Cl10 Cs3 Nb2 O1 in I4/mmm
functional: r2SCAN+rVV10
Nb magnetic moment: 0.22 μB
O magnetic moment: -0.07 μB

Ba2SrAs in R3m
functional: r2SCAN+rVV10
Sr magnetic moment: 0.14 μB

K3 O6 Ra2 U1 in C2/m
functional: r2SCAN+U
U magnetic moment: 0.91 μB

Ag4 Cl7 Cu1 in Cm
functional: r2SCAN+U+rVV10
Cu magnetic moment: 0.55 μB

Cr8 Cu1 Mn3 Se16 in R3m
functional: r2SCAN
Cu magnetic moment: -0.16 μB

Rb2GdF6 in P-62m
functional: r2SCAN
Gd magnetic moment: 6.87 μB

O6 Rh1 Ru1 Yb2 in C2/m
functional: r2SCAN
Yb magnetic moment: 0.64 μB
Rh magnetic moment: 0.06 μB
Ru magnetic moment: 0.92 μB

Ga2 Pt9 V1 in P4/mmm
functional: r2SCAN
V magnetic moment: 1.30 μB